DFT results

| Formula | Functional | Remark | Bond dissociation enthalpy at 298 K [kJ/mol] |
|---|---|---|---|
| the gas-phase reaction Sn(NMe2)2 → Sn(NMe2) + NMe2 | r2SCAN-D4//PBE0-D3(BJ) | not checked against measurements | 229.8 |
| gas-phase reaction GaEt3(NH2Me) → GaEt3 + MeNH2 | ωB97M(2)//PBE0-D3(BJ) | this method missed its lab check | 82.7 |
| gas-phase reaction MgCp2(OH2) → MgCp2 + H2O | CCSD(T)//PBE0-D3(BJ) | not checked against measurements | 21.6 |
| gas-phase reaction Cu(EtCp)2 → Cu(EtCp) + EtCp | r2SCAN-D4//PBE0-D3(BJ) | not checked against measurements; the functionals disagree widely | 250.6 |